diamond cubic silicon (Fd-3m, No. 227), H interstitial defect neighboring substitutional Sn, charge +1, Cs symmetry, local vibrational mode: the 2nd highest of 2, a bend or wag of H across its bonds to Si and Sn by DFT-r2SCAN (remark: less sure, as it changed much in a smaller cell) => harmonic frequency shift on substituting ³⁰Si for ²⁸Si at a neighboring site 1.52 Å from the defect H atom -2.5 cm⁻¹
low quartz (silicon dioxide), C substitutional on Si neighboring a C substitutional on O, charge 0, C1 symmetry, local vibrational mode: the 2nd highest of 3 by DFT-r2SCAN (remark: its lab check passed, but had no case like this) => Δω<sub>harm</sub> (¹²C→¹³C at both defect C atoms) -26.8 cm⁻¹
α-Al2O3 (R-3c), interstitial H, charge +1, C1 symmetry, local vibrational mode: the highest of 3, mainly a stretch of O-H by DFT-r2SCAN (remark: rough, as the stretch pulls hard on its neighbours) => H→D isotope shift of the defect's harmonic vibrational frequency -850.2 cm⁻¹, harmonic H/D frequency ratio with the defect's H replaced by D 1.373, change in harmonic vibrational frequency on ¹⁸O labelling of one ¹⁶O lying 1.00 Å from the H of the defect -10.1 cm⁻¹
monoclinic hafnia (P2<sub>1</sub>/c, No. 14), O self-interstitial neighboring a Ti substitutional on Hf, charge +2, C1 symmetry, local vibrational mode: the only one by DFT-r2SCAN (remark: its lab check passed, but had no case like this; may lie within the host's longitudinal optical band) => harmonic wavenumber shift Δν on substituting ¹⁸O for ¹⁶O at the defect's oxygen site -22.5 cm⁻¹
β-silicon nitride, C substitutional on N neighboring a B substitutional on Si, charge +2, C1 symmetry, local vibrational mode: the 3rd highest of 3 by DFT-r2SCAN (remark: may lie within the host's longitudinal optical band) => change in harmonic wavenumber when the defect's boron-11 atom is replaced by boron-10 14.9 cm⁻¹
4H-SiC (P63mc), interstitial H next to interstitial O, 4H polytype, charge +1, Cs symmetry, local vibrational mode: the 2nd highest of 7, a bend or wag of H across its bond to C by DFT-r2SCAN => harmonic wavenumber shift Δν on substituting ¹⁸O for ¹⁶O at the defect's oxygen site -3.9 cm⁻¹, Δν<sub>harm</sub> (¹²C→¹³C, one C at 1.09 Å from defect H) -1.8 cm⁻¹
wurtzite GaN (P63mc), B on Ga's site next to Zn on Ga's site, charge -1, C1 symmetry, local vibrational mode: the 8th highest of 8, in a phonon gap by DFT-r2SCAN (remark: its lab check passed, but had no case like this) => change in harmonic wavenumber when the defect's boron-11 atom is replaced by boron-10 3.8 cm⁻¹, harmonic ¹⁴N → ¹⁵N isotope shift for an N atom 1.60 Å from the defect B atom -5.7 cm⁻¹
monoclinic HZO (Pc, No. 7), H interstitial defect neighboring an Al substitutional on Hf, polar orthorhombic phase, Hf and Zr in alternate (001) planes, charge -2, C1 symmetry, local vibrational mode: the highest of 3 by DFT-r2SCAN => H→D isotope shift of the defect's harmonic vibrational frequency -440.5 cm⁻¹, harmonic H/D frequency ratio with the defect's H replaced by D 1.397
diamond-cubic germanium (Fd-3m, No. 227), H interstitial defect neighboring a H interstitial defect, at the measured lattice, charge 0, Cs symmetry, local vibrational mode: the 4th highest of 4, mainly a rattling of the whole H2 molecule by DFT-r2SCAN (remark: the cell may be too small) => Δω<sub>harm</sub> (H → D at both defect H atoms) -188.6 cm⁻¹, ratio of harmonic wavenumbers before and after replacing both H atoms in the defect with deuterium 1.402